decomposition of surface-bound HCOOH to surface-bound CHOH and O on Ru(0001) with 2.9 coadsorbed CH2CHCH2 per nm², 1.02 nm² cell | harmonic transition-state theory on r2SCAN+rVV10//rev-vdW-DF2 (remark: the same calculation in rev-vdW-DF2 missed its lab check on clean surfaces' barriers; an adsorbed state may be short-lived) | common logarithm of the rate constant of the back reaction in s⁻¹ per site, at 300 °C and unit coverages 3.0
bimolecular gas-phase O-transfer step from Ru(CO)3 + N2O to RuO(CO)3 + N2 | PW6B95-D3(BJ)//ωB97X-D3(BJ) (remark: the same calculation in ωB97M-V missed its lab check on activation energies; spin-contaminated; a far lower saddle may exist) | activation enthalpy at 298 K relative to the separated reactants on the singlet surface 9.9 kJ mol⁻¹
initially adsorbate-free Cu(111) slab with O added at an areal density of 4.6 nm⁻², recoil ejection of CuO from the surface, kick along the outward normal to the group CuO as a whole with ligands that it shared with its neighbours, which has 9 Cu-Cu and 2 O-Cu bonds to the surface and whose Cu lies 1.10 Å below the highest atom, 0.66 nm² cell at 0 K, one trajectory after a recoil of 7.869 eV | r2SCAN molecular dynamics | force pulling the CuO fragment back toward the surface at 13.34 fs 3.02 eV/Å | force pulling the CuO fragment back toward the surface at 26.01 fs 3.26 eV/Å | force pulling the CuO fragment back toward the surface at 41.71 fs 3.64 eV/Å | force pulling the CuO fragment back toward the surface at 61.47 fs -1.05 eV/Å | force pulling the CuO fragment back toward the surface at 81.3 fs 1.62 eV/Å | force pulling the CuO fragment back toward the surface at 99.22 fs 2.72 eV/Å
diffusion of C along the Rh(111)–Ti(0001) coincidence boundary, matched at 16:13 surface cells, rotated by 13.9°, Ti strained by 1.6% and 1.6% | DFT-r2SCAN (remark: this method missed its lab check; an idealized interface; metastable, as the host can rebuild around the defect; the defect probably lies lower away from the interface) | segregation energy relative to the most stable site in bulk Rh (negative = favourable) -0.59 eV
zinc(II) oxide (ZnO) in P63mc, #186, wurtzite structure, in uniaxial strain normal to (10-10), lateral lattice held | DFT-r2SCAN | stored elastic energy at 1.2% elongation 1.2 meV atom⁻¹ | stored elastic energy at 3% elongation 7.2 meV atom⁻¹ | stored elastic energy at 6% elongation 27.7 meV atom⁻¹ | stored elastic energy at 9% elongation 60.5 meV atom⁻¹ | stored elastic energy at 12% elongation 104.4 meV atom⁻¹ | stored elastic energy at 15% elongation 156.8 meV atom⁻¹
(-111)-oriented monoclinic HfO2 after surface hydroxylation (2.3 × 10¹⁴ terminal and 2.3 × 10¹⁴ bridging OH groups/cm²), N atom (in C4H12N2Zr; bonded to 2 C and Zr, and to Hf of the surface) of the adsorbed product of the step O-H* + O-Zr(NMe2)3* → (O)2Zr(NMe2)2* + HNMe2 (earlier: Zr(NMe2)4 binds at O-H and loses NMe2 as HNMe2), coverage 0.76 per nm² | HSE06 ΔSCF on r2SCAN+rVV10 geometries (remark: its lab check passed, but had no case like this; the product may have lower forms) | N 1s core ionization energy (relative to the vacuum level of the surface with no adsorbate, calibrated using one experimental peak) 403.08 eV
(0001) face of bare rhenium, ordered monolayer of the phosphonic acid C6H7O3P (R-PO(OH)2 → RPO3H* + ½ H2, R = phenyl), 3.81 molecules per nm², 2 per cell | r2SCAN+rVV10 on rev-vdW-DF2 geometries (remark: not checked against measurements) | average reaction energy per adsorbate (uncoated surface and gas as reference, negative = favourable) -2.85 eV | work function of the bare surface 5.18 eV
solid Os(cod)(C6H4F2) (C6H4F2 has SMILES Fc1ccc(F)cc1), molecular crystal, space group P212121, 4 formula units per primitive cell, hypothetical packing copied from the Ru analogue | r2SCAN-D4//rev-vdW-DF2 (remark: the same calculation in rev-vdW-DF2 missed its lab check on differences between like compounds) | static-lattice sublimation energy 97.2 kJ mol⁻¹ | approximate solid-to-gas enthalpy change at 298 K (static energy change − 2RT) 92.3 kJ mol⁻¹ | D4 vdW part of the vibrationless sublimation energy 62.4 kJ mol⁻¹
Si dangling bond (backed by two Si and one Ge) with P in place of the Si near the interface of SiO2 on Si0.5Ge0.5(001) strained to Si, 0.8 Å into the Si0.5Ge0.5 from interface 2 | DFT-HSE06 (remark: one site in one model) | total spin moment in charge state 0 0.00 μ_B | distance from the P atom to its nearest bonded neighbor, Si, in the 0 charge state 2.320 Å | Q(P) from IAO analysis, charge state 0 -0.23 e
W on Si's site near the interface of pseudomorphic Si0.75Ge0.25 on Si(001), 2.0 Å into the Si from interface 1, at a site bonded to 4 Si | DFT-HSE06 (remark: one site in one model; this method missed its lab check) | isotropic part of the 183W hyperfine tensor at the atom with the largest spin, charge state -1 -29.1 MHz
hexagonal La2O3 in P-3m1, Al on La's site next to Al on La's site, charge +1, spin 1/2, about C1 symmetry, nucleus: La with 7 O at 2.35 to 2.88 Å, 2.75 Å from the atom with the most spin, mean of 2 alike | DD-PBE0 on HSE06 geometries (remark: the isotropic part lacks core polarization) | ¹³⁹La Fermi contact hyperfine coupling -14.5 MHz | anisotropic ¹³⁹La hyperfine coupling constant b (A∥ = a + 2b) -0.98 MHz
SiClCH3/MoSi2(110) (tetragonal phase, Mo/Si-terminated) | r2SCAN+rVV10//rev-vdW-DF2 (remark: the same calculation in rev-vdW-DF2 missed its lab check) | formation energy w.r.t. CH4(g) + SiH4(g) + HCl(g) + H2(g) -1.76 eV
2H-MoS2 (P63/mmc) substitutionally doped with ruthenium to 7.7×10²⁰ cm⁻³ (4.17% of the molybdenum sites), bulk layered crystal, periodic array of neutral dopants, at the undoped r2SCAN+rVV10 lattice, site symmetry mm2, no spin-orbit coupling | r2SCAN on r2SCAN+rVV10 geometries (remark: not checked against measurements; another form is close in energy, and other methods may prefer it) | energy of the lowest split conduction-band-edge level in the doped crystal relative to the undoped edge -0.165 eV | lowest-sublevel spectral weight of the split conduction band minimum (CBM) 13 % | shift of the second-lowest split CBM level upon doping 0.022 eV | fraction of conduction-band-edge spectral weight in the second lowest of the split levels 64 % | shift of the third-lowest component of the split CBM relative to the undoped CBM 0.143 eV | spectral weight of the third-lowest split conduction-band-edge level 8 %
cubic indium sesquioxide, gold-on-indium substitution, on the In site with 6 O neighbours at a mean 2.18 Å, net spin 0 μB at charge +2 and 1 μB at charge +1 | DD-r2SCAN + one-dimensional multiphonon theory with HSE06 coupling (remark: one charge is never the lowest (negative U); the carrier changes its orbital on the way; from an extrapolated curve; other routes probably dominate; such values missed their lab check badly, and real capture can be far faster) | direct nonradiative multiphonon electron capture cross section at room temperature, initial charge state +2 4.2e-15 cm²
single Pt atom adsorbed on Al(111) at a biaxial strain of −3% | r2SCAN+rVV10 | minimum adatom–Al distance at the TS of the lowest-barrier hop 2.33 Å | adatom height at the transition state of the easiest hop, relative to the clean surface's outermost atom 1.64 Å | abs(μ_spin) on the adatom (Hirshfeld, easiest-hop saddle) 0.00 μ_B
reaction Rh(acac)(cod)* → Rh(cod)* + acac* on Rh(211), acac: acetylacetonate, cod: 1,5-cyclooctadiene | optB88-vdW//rev-vdW-DF2 (remark: this method puts whole depositions too far uphill) | ΔE_r (each adsorbed species calculated separately) -0.80 eV
single Sc atom on suspended single-layer 1T-HfSe2 with one V_Se in the top face | r2SCAN+rVV10 (remark: this method missed its lab check; may not be converged) | ΔE_TS for atom permeation, referenced to the gas-phase atom -1.82 eV | formation energy of the pass-through transition state, referenced to bulk Sc 2.37 eV | ΔE_TS for passing through the sheet (ref. adatom on pristine sheet) 2.12 eV
Pbca Hf0.5Zr0.5O2 doped with 6.25% La on the cation sublattice, with 1.56% charge-compensating plus 1.56% uncompensated vacancies on the O sublattice, stress-free, one quasi-random Hf15Zr15La2O62 cell | HSE06 on r2SCAN+rVV10 geometries (remark: not checked against measurements) | HOMO offset relative to the polar orthorhombic Pca2_1 phase, with levels aligned at the anions 0.13 eV | conduction band minimum relative to that of the polar Pca21 phase (aligned at the anions) 0.14 eV
amorphous In-Ga oxide (In:Ga = 1:2), Ga atom (bonded to 4 O at 1.82 to 1.88 Å) (the lower in coupling of 2 such), defect-free, quenched sample 5 | HSE06 on r2SCAN geometries (remark: such values missed their lab check; a learned potential made the glass) | NQCC C_Q for Ga-71 -14.2 MHz
5-atom Mg cluster on the bare (001) surface of tetragonal, β-Mo2N-type W2N, unreacted with the surface | DFT-PBEsol (remark: the same calculation in r2SCAN+rVV10 missed its lab check; a larger cell may hold a lower, longer shape; the surface is metastable, as it has a lower form) | heaped or upright form energy, taken relative to the flat-lying form 1.36 eV
zinc-blende gallium(III) phosphide, mercury-on-gallium substitution, charge -1, atom: P with 3 Ga at 2.32 Å and 1 Hg at 2.49 Å, 2.5 Å from the defect | HSE06 ΔSCF on r2SCAN geometries (remark: such values missed their lab check, which had only other elements; one k-point can split like atoms by about 0.3 eV) | change in phosphorus 2p binding energy from its perfect-crystal value -0.64 eV
amorphous indium gallium zinc oxide with an atomic ratio of In:Ga:Zn = 3:2:1, In atom (bonded to 5 O; 3.95 Å from the defect) at an O vacancy holding one H (charge +1; as H on metal; the missing O was bonded to 3 In and 1 Ga; nearest metals In at 2.1 Å, In at 2.3 Å, In at 2.3 Å, Ga at 2.4 Å and Ga at 3.7 Å) | DFT-r2SCAN (remark: not checked against measurements; a learned potential made the glass; without the cell's charged background, about 0.2 eV higher per unit of positive charge; with the core hole its sign may differ) | initial-state contribution to the In 1s binding energy shift from the average over In atoms in the defect-free film -0.33 eV | initial-state chemical shift of the In 1s XPS binding energy from the same atom's defect-free value -0.10 eV
fluorinated rutile TiO2(110), with 5.2 terminal F and 5.2 bridging F per nm², etch step *TiF + *O + HF(g) + H2O(g) → *TiF-F + *O-H + H2O(g) (HF splitting its H-F bond over TiF and O, with H2O as the proton's relay), 1.15 nm² cell | HSE06-D3(BJ)//r2SCAN+rVV10 (remark: not checked against measurements; an adsorbed atom ends beneath the surface; other bonds change too; sensitive to the slab's thickness; the surface is metastable, as it has a lower form) | reaction energy ΔE = E(separated products) − E(separated reactants), best site found 0.33 eV
indium zinc oxide (amorphous, 1 In per 3 Zn), Zn atom (bonded to 4 O; 3.56 Å from the defect) at two interstitial H from a split H2 (charge 0; as one H on metal and a hydroxyl; the metals nearest to either H are Zn at 1.6 Å, Zn at 2.3 Å, Zn at 2.4 Å, Zn at 2.4 Å and Zn at 2.6 Å) | DFT-r2SCAN (remark: such values missed their lab check; a learned potential made the glass) | zinc-67 quadrupolar coupling C_Q -14.5 MHz | quadrupolar asymmetry parameter η_Q 0.69
β-Si3N4(0001) (6.0 NH2/nm², 6.0 NH/nm²), C atom (in a molecule with no bond to the surface; bonded to 3 H and N; one of 6 alike) of intact adsorbed SiH(NMe2)3, coverage 0.67 per nm² | r2SCAN ΔSCF on r2SCAN+rVV10 geometries (remark: not checked against measurements) | C 1s core-level shift relative to C bonded to 3 H and N in gas-phase SiH(NMe2)3 -1.01 eV | ΔBE_initial(C 1s) vs. C bonded to 3 H and N in SiH(NMe2)3(g) -0.03 eV | ΔE_FS, final-state part of the C 1s CLS referenced to C bound to 3 H and N in gaseous HSi(NMe2)3 -0.98 eV
initially bare Pd(111), after adsorbing 15.3 Br per nm², reaction Br(g) → Br(surface), 0.79 nm² cell | rev-vdW-DF2//r2SCAN+rVV10 (remark: r2SCAN+rVV10 missed its lab check; a rebuilt layer, which a real surface needn't reach; its electronic state is in doubt; r2SCAN+rVV10's magnetism here may be an artefact) | mean ΔE_rxn from zero up to this coverage -2.22 eV
gaseous NbCl5(NCMe), name: (acetonitrile)pentachloroniobium | ωB97X-D3(BJ) | widest angle at niobium between Nb–Cl and Nb–N bonds 180 °
amorphous indium gallium zinc oxide with an atomic ratio of In:Ga:Zn = 1:4:1, In atom (bonded to 5 O and 1 H; to 6 O without the defect; 2.15 Å from the defect) at an O vacancy holding two H (charge 0; as two H on metals; the missing O was bonded to 3 Ga; nearest metals Ga at 2.1 Å, Ga at 2.3 Å, Ga at 2.9 Å, Zn at 3.0 Å and Ga at 3.2 Å) | DFT-r2SCAN (remark: such values missed their lab check, which had only other elements; a learned potential made the glass; includes a lasting rearrangement of the glass) | ¹¹⁵In quadrupolar coupling constant C_Q -182 MHz | quadrupolar asymmetry parameter η_Q 0.80
rearranged bare C54-TiSi2(001) carrying 5.1 adsorbed O per nm², 1.57 nm² cell | r2SCAN+rVV10 (remark: a rebuilt layer, which a real surface needn't reach) | initial-state mean Bader charge of the surface titanium atoms that go on to bond 1 added O 1.24 e | final-state mean Bader charge of surface titanium bonded to 1 added O 1.39 e | initial average length of the back bonds to silicon and titanium left intact by the modification, for surface titanium that binds 1 of the introduced oxygen atoms 2.654 Å | average intact back-bond distance to Si and Ti on the modified surface, for surface Ti coordinated by 1 added O 2.705 Å
bare Mo(110), Hf atom (bonded to 4 N) of intact adsorbed Hf(NEtMe)4, coverage 0.65 per nm² | r2SCAN ΔSCF on r2SCAN+rVV10 geometries (remark: not checked against measurements; less sure for a transition metal in a compound) | core-level Hf 4f7/2 binding-energy shift (relative to Hf bonded to 4 N in gaseous Hf(NEtMe)4, after adding the adsorbate-free surface's work function) -0.17 eV | initial-state part of the Hf 4f7/2 shift (relative to Hf bonded to 4 N in gaseous Hf(NEtMe)4, after adding the adsorbate-free surface's work function) 2.25 eV | final-state (screening) part of the Hf 4f7/2 shift (relative to Hf bonded to 4 N in gaseous Hf(NEtMe)4, after adding the adsorbate-free surface's work function) -2.42 eV
cubic yttrium(III) oxide, complex of a zirconium-on-yttrium substitution and an oxygen self-interstitial, in its lowest form at each charge | DFT-r2SCAN (remark: not checked against measurements) | relaxation volume for q = -1, E_F at the VBM 0.8 Å³ | relaxation volume in charge state -1 with the Fermi level at the conduction band minimum -3.5 Å³ | (dE_f/dε_∥)_min over orientations, (001) biaxial strain, tension positive, q = -1, E_F = E_VBM -12 meV/% | largest (most positive) strain derivative of the formation energy among defect orientations, (001) biaxial tension, charge state -1, Fermi level at the valence band maximum -5 meV/% | strain derivative of the defect formation energy for uniaxial stress along [110] (tensile strain positive), charge state -1, E_F at the VBM, minimum over defect orientations -26 meV/% | max ∂E_form/∂ε for [110] uniaxial stress, tension positive, maximum taken over orientations, charge state q = -1, ε_F = VBM 21 meV/%
amorphous indium gallium zinc oxide with an atomic ratio of In:Ga:Zn = 2:3:1, O atom (bonded to 2 In, 1 Ga and 1 Zn at 1.86 to 2.39 Å), defect-free, quenched sample 4 | HSE06 on r2SCAN geometries (remark: such values missed their lab check; a learned potential made the glass) | oxygen-17 quadrupolar coupling C_Q 3.68 MHz